Formula, Symmetry, Theory, Density of states within about 0.4 eV of the Fermi level [states/eV per atom], Spin polarisation near the Fermi level [%], Largest spin moment on one atom [μB]
MnZn13, "C2/m, no. 12", GGA-PBEsol, 0.303, -14.04, 1.569